{"formula": "CdHg3Te4", "sg": "P-43m", "xc": "Stillinger-Weber (force field)", "incompressibility [GPa]": 42}
{"formula": "Cd₃ZnMg₄Te₈", "sg": "R3m, No. 160", "xc": "PET-OMat-S (machine-learned potential)", "incompressibility [GPa]": 35}
{"formula": "MnRe3Ni8In4", "sg": "Pm-3m", "xc": "SevenNet-l3i5 (machine-learned potential)", "incompressibility [GPa]": 151}
{"formula": "Ti₂ZrSrBa₂O₉", "sg": "P3̄m1, No. 164", "xc": "MACE-MPA-0+D3(BJ) (machine-learned potential)", "incompressibility [GPa]": 167}